PET-OMat-S (machine-learned potential) run on ordered W₀.₅Mo₀.₅N [P3̄m1], +1% biaxial strain in the (0001) plane finished: energy relative to the unstrained cell = 4.136 meV/atom, mean in-plane stress, positive in tension = 6.414 GPa
DFT (PBE) run on Sc4AlN5 [R-3m], -1.2% biaxial strain in the (0001) plane finished: energy relative to the unstrained cell = 5.046 meV/atom, mean in-plane stress, positive in tension = -6.222 GPa
DFT (PBEsol) run on ZnSiS₃ [Cc], +3% uniaxial strain along [001] finished: energy relative to the unstrained cell = 4.813 meV/atom, uniaxial stress, positive in tension = 2.635 GPa
PET-MAD-S 1.6+D3(BJ) (machine-learned potential) run on rutile zinc fluoride, +0.75% shear strain between [001] and [100] finished: energy relative to the unstrained cell = 0.076 meV/atom, shear stress = 0.281 GPa